DFT results

## TiIrRhAl (I-4m2)
DFT-PBEsol results
Debye characteristic temperature from elastic data: 446.6 K

## InGa3Sb3As (P3m1)
DFT-r2SCAN results
softest optical mode frequency at q = 0 (negative if unstable): 32.04 cm^-1
orientation-averaged phonon thermal conductivity at room temperature: 10.13 W/(m K)
lattice contribution to the thermal conductivity normal to the c axis at room temperature: 11.37 W/(m K)
lattice thermal conductivity in the c direction at room temperature: 7.643 W/(m K)
directionally averaged lattice thermal conductivity at room temperature without isotope scattering: 10.25 W/(m K)